Task: estimate the DFT (r2SCAN) result for Na4GeS4 (space group P-421c).
Answer: density 2.39 g/cc and cohesion energy 3.36 eV/atom